- MnO4S [Cmcm]: PBE+U magnetic moment 0.83 μB/atom
- Ta-Co compound TaCo3 [Pm-3m], lattice parameters set to TaRu3 values: PBE magnetic moment 0.46 μB/atom
- GeMnO3 ilmenite, uniaxial strain ε = -1% along [0001]: PBE magnetic moment 0.00 μB/atom
- potassium yttrium vanadium oxide (K2Y2V3O10) [I4/mmm]: PBE+U magnetic moment 0.18 μB/atom
- bismuth iron aluminum oxide (Bi2FeAlO6) [P4/mmm]: PBEsol (remark: doubtful) magnetic moment 0.23 μB/atom
- Co-Mn-Fe-Sn compound CoMnFeSn2 [Pbcm]: PBE magnetic moment 0.00 μB/atom
- iron chromium germanide (FeCrGe) [P63/mmc]: PBEsol magnetic moment 1.34 μB/atom
- Ba-Mn-Fe-Ga compound Ba2Mn3Fe12Ga2 [R-3m]: PBE magnetic moment 1.40 μB/atom